Calculated properties

When B2H6 adsorbed on amorphous HfO₂ surface bearing 6.7 OH groups per nm² (slab cell with a surface area of 1.19 nm²) is calculated with transition-state theory on ωB97M-V//r2SCAN+rVV10 (remark: not checked against measurements; one patch of a glass that a learned potential made), the Arrhenius activation energy Ea,des for desorption of the intact molecule, T = 250 °C is 0.52 eV, the common logarithm of k_des in s⁻¹ for the molecularly adsorbed species leaving intact at 150 °C is 9.0, the common logarithm of k_des in s⁻¹ for the molecularly adsorbed species leaving intact at 250 °C is 10.2, the common logarithm of k_des in s⁻¹ for the molecularly adsorbed species leaving intact at 350 °C is 11.0 and the common logarithm of k_des in s⁻¹ for the molecularly adsorbed species leaving intact at 450 °C is 11.6. When the reaction Ru(tmm)(CO)3 → Ru(tmm)(CO)2* + CO* (Ru(tmm)(CO)3 = tricarbonyl(trimethylenemethane)ruthenium) at a full inhibitor layer of hexafluoroacetylacetone (enol) (bound by Hhfac → C5HO2F6* + ½ H2; 2.7 per nm²), less one molecule per cell, on bare Cu(111) surface (in-plane cell area 1.48 nm², pressure of the gas 10 Pa) is calculated with transition-state theory on r2SCAN+rVV10 (remark: not checked against measurements; the inhibitors move aside, over an unknown barrier; with estimated vibrations), the log10(k_−1/s⁻¹) for the reverse step at 250 °C is 6.2. When the reaction Mo(cht)(CO)3 → C10H7MoO3* + H* (by C-H scission; Mo(cht)(CO)3 = tricarbonyl(cycloheptatriene)molybdenum) at a full inhibitor layer of aniline (bound by aniline → C6H6N* + ½ H2; 2.7 per nm²), less one molecule per cell, on bare W(110) (1.48 nm² cell, gas at 10 Pa) is calculated with transition-state theory on rev-vdW-DF2//r2SCAN+rVV10 (remark: not checked against measurements; with estimated vibrations), the Arrhenius activation energy of the surface reaction starting from the adsorbed state at 250 °C is 0.45 eV, the log10(k/s⁻¹) from the adsorbed state at 250 °C is 8.7, the log10(k_−1/s⁻¹) for the reverse step at 250 °C is 3.8 and the log10 of the reaction probability at 250 °C is -0.3. We ran rev-vdW-DF2//r2SCAN+rVV10 on the reaction [C4H9O3P]H* + Ru(EtCp)2 → [C4H9O3P]Ru(EtCp)* + EtCpH (Ru(EtCp)2 = bis(ethylcyclopentadienyl)ruthenium) at a full inhibitor layer of butylphosphonic acid (bound by BuPO3H2 → PC4H10O3* + ½ H2; 5.4 per nm²) on bare Co(0001) surface (slab cell with a surface area of 1.47 nm²) (remark: not checked against measurements; from a constrained structure, not a true saddle) and found that its ETS relative to the separated reactants is 7.67 eV and its activation energy from the adsorbed state is 8.11 eV.